DFT results

MgNi2Ga (space group P4/mmm) by LDA => electronic density of states near the Fermi level (within about 0.4 eV) 0.531 states/eV per atom
Sc4GeSe3 (space group Fmmm) by PBEsol => mean atomic volume 19.9 Å³ per atom
C6H4ClN3 (space group P-1) by r²SCAN+D3(BJ) => longest N bond length in the first coordination shell 1.397 Å
Ta3Pd (space group Cmmm), under an applied pressure of 8 GPa by EAM (force field) (remark: doubtful: it relaxed to a cell whose proportions differ from the given one's by over 8%) => mean atomic volume 16.9 Å³ per atom